DFT results

bare Pt(111), one impact of a neutral 4 eV Xe atom, incident at 45° from the normal, on a line that passes 1.30 Å from Pt at the top and 0.93 Å from Pt at the top, slab at 0 K
functional: r²SCAN molecular dynamics
remark: one trajectory, not a mean
total kinetic energy of the atoms remaining at the end of the 484 fs trajectory: 0.50 eV
potential energy change at the end of the simulation (484 fs): 0.87 eV
dissipated energy E_diss from damping that mimics the surrounding solid (end of run, 484 fs): 0.47 eV

bare Si(100), with buckled dimers (p(2×2)), one impact of a neutral 50 eV Ar atom, incident at 55° from the normal, on a line that passes 0.80 Å from Si at the top and 1.31 Å from Si 1.4 Å below the top, slab at 0 K
functional: r²SCAN molecular dynamics
remark: one trajectory, not a mean
total kinetic energy of the atoms remaining at the end of the 178 fs trajectory: 5.46 eV
potential energy change at the end of the simulation (178 fs): 15.39 eV
dissipated energy E_diss from damping that mimics the surrounding solid (end of run, 178 fs): 7.30 eV

pristine monoclinic HfO2(-111), one impact of a neutral 25 eV Cl atom, incident along the normal, on a line that passes 0.80 Å from O 1.2 Å below the top and 1.59 Å from Hf 1.2 Å below the top, slab at 0 K
functional: r²SCAN molecular dynamics
remark: one trajectory, not a mean
total kinetic energy of the atoms remaining at the end of the 243 fs trajectory: 11.52 eV
potential energy change at the end of the simulation (243 fs): 9.36 eV
dissipated energy E_diss from damping that mimics the surrounding solid (end of run, 243 fs): 4.26 eV